Computed values

Calculations on interstitial Li in Al3Li in Pm-3m with DFT (r2SCAN) (remark: not checked against measurements) yield an effective defect formation energy in the stoichiometric compound at 300 °C of 2.11 eV. Calculations on an O atom (neighbours Ga at 1.93 Å (which has 4 O), Ga at 1.94 Å (4 O), Ga at 2.07 Å (5 O), Ga at 2.30 Å (5 O)) in a-Ga2O3 (no defects, quench #1, broadening = 1 eV, energy calibrated to expt. ZnO peak) with r2SCAN with half a core hole (remark: such values missed their lab check; a learned potential made the glass) yield an O K-edge absorption threshold (taken at a cross-section of 0.25 Mb) of 533.17 eV, an O K-edge XAS centroid (528–548 eV) of 538.79 eV, a X-ray absorption peak energy E_p (O K edge, 1st of 2 peaks) of 535.4 eV and an E_peak (O K-edge XAS, 2nd of 2 peaks) of 539.0 eV. With DFT (PBEsol), we obtain for L12 TaRh3 (remark: not checked against measurements) a resistivity–mean free path product, constant-λ approximation of 9.69 ×10⁻¹⁶ Ω m². With DFT (r2SCAN), we obtain for Ir on Al's site in alpha-Al2O3 in R-3c (in its lowest form at each charge) (remark: not checked against measurements) a P_min (q = 0), lowest principal value of the elastic dipole tensor P_ij (P > 0 for expansion) of 10.5 eV, an intermediate eigenvalue of the elastic dipole tensor in charge state 0 (positive for lattice expansion) of 11.6 eV and a largest principal value of the elastic dipole tensor in charge state 0 (positive for lattice expansion) of 11.6 eV. With r2SCAN+rVV10, we obtain for the reaction Hf(NMe2)4 → C8H23HfN4* + H* (by C-H scission; Hf(NMe2)4 = tetrakis(dimethylamido)hafnium) at a full inhibitor layer of butanethiol (bound by BuSH → C4H9S* + H*; 5.1 per nm²), less one molecule per cell, on clean C54-TiSi2(001) surface (1.57 nm² supercell) (remark: not checked against measurements; an unconfirmed saddle; the slab has a lower form) a transition-state energy relative to the separated reactants of 1.48 eV, an activation barrier relative to the adsorbed state of 2.17 eV and a change in transition-state energy due to the inhibitor (inhibited − uninhibited, most favorable site on each) of 3.94 eV. Calculations on the Ga_{Si}–C_{i} complex in 4H-SiC (4H host, defect with charge -1 and Cs point-group symmetry) with PBEsol at r2SCAN's lattice yield a carbon–carbon bond distance in the defect centre of 1.352 Å. Calculations on a Br atom (in Br2Hf; bonded to Hf) of the adsorbed product of the step O-H* + O-HfBr3* → (O)2HfBr2* + HBr (earlier: HfBr4 binds at O-H and loses Br as HBr) on hydroxylated (-111) surface of monoclinic HfO2 with 2.3 terminal and 2.3 bridging OH groups per nm² (adsorbed at an areal density of 0.76/nm²) with PBEsol ΔSCF on r2SCAN+rVV10 geometries (remark: its lab check passed, but had no case like this; the product may have lower forms) yield a binding energy E_b of the bromine 3d5/2 level with respect to the vacuum level of the surface without adsorbates (calibrated to one measured line) of 73.90 eV. Calculations on OH on clean Ni(111) (adsorbed without dissociation, 1.20/nm²) with vdW-DF2 yield a shortest interfacial O-Ni bond, adsorbate O to substrate Ni of 2.02 Å. With r2SCAN with HSE06 band edges, we obtain for a H_{i} center in tetragonal PbTiO3 (remark: a lower state may be missing; the host's gap is unsure) a (+1/−1) charge transition level above the VBM of 2.72 eV and a (+1/−1) charge transition level below the CBM of 0.34 eV. With hybrid DFT (HSE06), we obtain for interstitial Cd in diamond cubic Si in Fd-3m (charge +1, spin 1/2, about Td symmetry, nucleus: Si with 4 Si at 2.35 Å, 9.73 Å from the atom with the most spin, mean of 12 alike) (remark: this charge is never the stable one; probably depends on the cell's size) a ∫(ρ↑ − ρ↓) dV over the atom's Voronoi cell of 0.005 electrons and a N_p↑ − N_p↓ in the atom's PAW sphere of 0.001 electrons. With RPBE, we obtain for an individual N atom on the (111) surface of Pt (remark: not checked against measurements) an energy change on adsorbing an isolated atom on the surface (negative if bound) of -4.491 eV. With B3LYP-D4/C-PCM, we obtain for the second transition state in the aqueous cleavage of the Si-N bond of Si(OSiH3)(NH2)2-NHSiH3 (a cluster model of silicon oxynitride) by water (helped by H3PO4) (3 further explicit waters, etchant at 1 mol/L, associative path; at this point: 2 H transfers) a silicon–nitrogen separation along the bond to the leaving group of 1.723 Å and a magnitude of the imaginary vibrational frequency of 419 cm⁻¹. Calculations on gaseous CrCl3 (name: chromium trichloride) with CCSD(T)//ωB97X-D3(BJ) (remark: not checked against measurements) yield an EA_v of 3.06 eV, an electron affinity E(optimized neutral) − E(optimized anion) of 3.70 eV and a vertical photodetachment energy of the anion of 4.40 eV. Calculations on one HCl molecule in porous organosilicate glass (SiCOH) with two methyl groups to three Si (modelled as Si27C18O45H54) (at one cell's bottleneck, centred 2.63 Å from the nearest atom of the undisturbed glass, closest contact H to O 2.56 Å) with r2SCAN+rVV10 (remark: the glass is a bond-switching model; a lower path may be missing) yield a hop length d over the migration barrier of 1.5 Å, a max. net displacement of a matrix atom in the diffusion jump of 0.7 Å, a diffusion barrier of that individual hop from its less stable site, with coarser settings of 0.15 eV and a diffusion barrier of that individual hop from its more stable site, with coarser settings of 0.16 eV. Calculations on Ru-for-Cu substitution in amorphous Cu50Zr50 (mean across local environments, one per site) with RPBE on r2SCAN geometries (remark: not checked against measurements; a learned potential made the glass; some hops end in hardly any well; only 2 sites gave a value; sites were chosen for an easy hop of the host's atom) yield an energy barrier for hopping into an adjacent Cu vacancy of 1.13 eV. Calculations on the reaction HF(g) → HF(surface, split or whole) on Si0.5Ge0.5(100)-(2×1), one H per dimer atom, with 2.4 HF nm⁻² adsorbed (1.23 nm² surface cell) with HSE06//r2SCAN+rVV10 (remark: r2SCAN+rVV10 missed its lab check on metals; a rebuilt layer, which a real surface needn't reach; one random arrangement of the alloy) yield a mean reaction energy between zero coverage and this coverage of -1.20 eV and an avg. reaction energy, initial coverage 1.6 nm⁻², final coverage as stated of -1.51 eV. Calculations on the etch reaction CaF2(s) + 2 NH3(g) → CaF2(NH3)2(g) of CaF2(s) in Fm-3m with RPBE//r2SCAN+rVV10 (remark: only r2SCAN+rVV10 has a lab check's verdict) yield an overall reaction energy, normalised to the number of atoms removed of 1.75 eV. Calculations on the gas-phase conversion of SiCl4 to SiCl3OCH3 via protonolysis by CH3OH with release of HCl with PBE0-D3(BJ)//ωB97X-D3(BJ) (remark: the same calculation in ωB97M-V missed its lab check on activation energies) yield a 298 K activation enthalpy for the singlet channel measured from the separated-reactant asymptote of 62.1 kJ mol⁻¹. With binary-encounter-Bethe (BEB) theory on Hartree-Fock orbitals with an ωB97M-V threshold, we obtain for gaseous InH3(NHMe2) (name: (dimethylamine)trihydridoindium) (remark: not checked against measurements) a total electron-impact ionization cross section Q_ion(70 eV) of 13.2 Å², a total electron-impact ionization cross section Q_ion(100 eV) of 12.9 Å², a total electron-impact ionization cross section Q_ion(200 eV) of 10.3 Å², a total electron-impact ionization cross section Q_ion(500 eV) of 6.20 Å² and a total electron-impact ionization cross section Q_ion(1000 eV) of 3.81 Å². Calculations on the reaction SiCl2SiCl3* → SiCl3* + SiCl2* on Ni/Si-terminated NiSi(111) with rev-vdW-DF2 (remark: this method missed its lab check; an earlier saddle may be higher) yield an E_a from the adsorbed reactant of 0.42 eV. With RPBE on r2SCAN+rVV10 geometries, we obtain for one Sn atom on a free-standing h-BN monolayer with a four-atom vacancy (one B atom plus its three nearest neighbors removed) (remark: not checked against measurements; a trap on the path costs more to leave; assumes that the spin changes freely) a through-plane migration barrier across the sheet from the landing site of 1.68 eV. With TASK on r2SCAN geometries, we obtain for SiGe:C (F-43m, N_C = 8.7×10²⁰ cm⁻³, 3.7% of Ge sites) (ordered alloy, neutral dopants in a periodic supercell, undoped r2SCAN lattice parameters, without SOC) (remark: not checked against measurements) an rms electron–defect scattering matrix element of the dopant multiplied by supercell volume Ω, for q = 1.07 Å⁻¹ at 0.12 eV from the conduction band edge of 52 eV Å³. Calculations on Au on Ga's site in zinc-blende GaP in F-43m (net spin 3 μB at charge +1 and 2 μB at charge 0) with r2SCAN + one-dimensional multiphonon theory with HSE06 coupling (remark: the spin is unsure; a lower electronic state was found; one charge would lose its carrier to a band; such values missed their lab check badly, and real capture can be far faster) yield a hole capture cross section by direct multiphonon emission at 300 K for the defect in charge state 0 of 7.8e-16 cm². With a collision-limit estimate on PBE0-D3(BJ), we obtain for the gas-phase reaction BiH2(OEt) → BiH2 + OEt (remark: not checked against measurements) an upper bound on log10(k∞/s⁻¹) at 200 °C of -4.8, an upper bound on log10(k∞/s⁻¹) at 300 °C of -0.7 and an upper bound on log10(k∞/s⁻¹) at 400 °C of 2.2. Calculations on an O atom (bonded to 2 In, 1 Ga and 1 Zn; 3.00 Å from the defect) at an O vacancy holding two H (charge 0; as two H on metals; the missing O was bonded to 1 In and 2 Ga; nearest metals Ga at 1.8 Å, In at 2.1 Å, Ga at 2.5 Å, Zn at 3.3 Å and Ga at 3.4 Å) in a-In–Ga–Zn–O with cation ratio In:Ga:Zn = 2:3:1 with LAK on r2SCAN geometries (remark: such values missed their lab check; a learned potential made the glass) yield a ¹⁷O C_Q of -2.89 MHz. With detailed balance with unit sticking on rev-vdW-DF2, we obtain for Mo(321) with adsorbed HBr (remark: this method missed its lab check on binding energies) a log10 of the desorption rate constant in s⁻¹ at 200 °C of 8.8, a log10 of the desorption rate constant in s⁻¹ at 300 °C of 9.8 and a log10 of the desorption rate constant in s⁻¹ at 400 °C of 10.5. With r2SCAN-D4//ωB97X-D3(BJ), we obtain for the gas-phase dissociation SbOCl2 → SbOCl + Cl (remark: not checked against measurements) a bond dissociation energy (BDE) at 0 K of 1.89 eV. Calculations on the reaction Sc(C2H4)I2* → ScI2* + C2H4* on Al/Sc-terminated Al3Sc(111) with rev-vdW-DF2 yield a d_TS(Sc-C), breaking bond of 3.50 Å, a magnitude of the TS imaginary frequency with the slab atoms held fixed of 29 cm⁻¹, a net Bader charge of the adsorbate at the transition state of -0.13 e and a ZPVE correction to the forward barrier height of 0.01 eV. With LAK on r2SCAN geometries, we obtain for an O atom (bonded to 3 In and 1 Zn at 2.05 to 2.18 Å) in a-In–Ga–Zn–O with cation ratio In:Ga:Zn = 2:2:1 (pristine structure from quench run 8) (remark: such values missed their lab check; a learned potential made the glass) a ¹⁷O C_Q of -2.08 MHz. Calculations on a free-standing (110) nanofilm (thickness 0.27 nm) of cubic Ir in No. 225 (2 atomic layers thick, [001] transport direction, T = 300 K) with PBEsol on rescaled r2SCAN geometries (remark: not checked against measurements) yield a ballistic-limit G/W (chemical potential shift Δμ = -0.2 eV) of 4.68 G₀/nm, a ballistic-limit G/W (chemical potential shift Δμ = -0.1 eV) of 4.45 G₀/nm, a ballistic-limit G/W (chemical potential shift Δμ = +0.1 eV) of 5.06 G₀/nm and a ballistic-limit G/W (chemical potential shift Δμ = +0.2 eV) of 5.45 G₀/nm. With DFT (r2SCAN), we obtain for a Ga atom (bonded to 4 O; 3.80 Å from the defect) at an O vacancy (charge 0; the missing O was bonded to 3 In and 1 Zn; nearest metals In at 1.7 Å, In at 2.1 Å, Zn at 2.3 Å, In at 2.4 Å and Zn at 3.3 Å) in a-In–Ga–Zn–O with cation ratio In:Ga:Zn = 4:1:1 (remark: such values missed their lab check; a learned potential made the glass; it may ionize in a larger cell) a ⁷¹Ga quadrupolar coupling constant C_Q of -24.6 MHz and an EFG asymmetry parameter η of 0.74. Calculations on a Ni_{i} center in α-GaN (defect density 1e20 cm-3, +2 charge state, 2 unpaired spins, electron-phonon scattering not included) with r2SCAN + T-matrix and Boltzmann transport (remark: this method missed its lab check on dopants that give free carriers; the defect's scattering is probably a little low; leaves out scattering by the defect's spin or reorientation) yield a mean defect-induced phonon scattering rate at 1 THz of 0.062 ns⁻¹, a mean defect-induced phonon scattering rate at 1.5 THz of 0.37 ns⁻¹, a mean defect-induced phonon scattering rate at 2 THz of 1.4 ns⁻¹, a mean defect-induced phonon scattering rate at 3 THz of 19 ns⁻¹, a mean defect-induced phonon scattering rate at 4 THz of 120 ns⁻¹ and a mean defect-induced phonon scattering rate at 6 THz of 89 ns⁻¹.